Simulation summary

| Compound | Symmetry | Case | Functional | Largest principal self-force constant with all other atoms frozen [eV/Å²] | on-site force constant along the intermediate principal axis (all other atoms fixed) [eV/Å²] | on-site IFC (softest axis, other atoms fixed) [eV/Å²] |
|---|---|---|---|---|---|---|
| cubic Y2O3 | Ia-3 | Al on Y's site next to N on O's site, charge +3, C1 symmetry, atom: the defect's Al, with 3 O and 1 N as neighbours | DFT (r2SCAN) | 30.6 | 27.7 | 21.0 |